Simulation summary

[rev-vdW-DF2] germanium selenide (P6_3/mmc): Fermi-level density of states = 0.142 states/eV per atom, ΔE relative to the B1 phase = 73.04 meV/atom
[PBEsol] Ti3NiSi4 (Pm), at 2.5 GPa: Fermi-level density of states = 0.489 states/eV per atom
[PBEsol] ordered Cs0.5Rb0.5Fe2As2 (Cmmm), -1.2% biaxial strain in the (100) plane: Fermi-level density of states = 0.898 states/eV per atom, spin polarization near the Fermi level = -69.78 %, highest spin magnetic moment among all atomic sites = 0.906 μB
[PBEsol] PbSc2NbO6 (R32): Fermi-level density of states = 0.595 states/eV per atom
[RPBE] TaCo3 (P6_3/mmc), at 5 GPa: Fermi-level density of states = 0.780 states/eV per atom
[PBE] Mg2LiNi3In2 (P-4m2): Fermi-level density of states = 0.488 states/eV per atom
[vdW-DF-cx] VRuO4 (Cmmm), +1.2% uniaxial strain along [001]: Fermi-level density of states = 0.647 states/eV per atom, strain energy per atom = 1.279 meV/atom, stress along the uniaxial loading direction (positive for tension) = 2.735 GPa
[PBE] CeZr3 (Pm-3m): Fermi-level density of states = 1.895 states/eV per atom, Fermi velocity averaged over the Fermi surface = 3.063 10⁵ m/s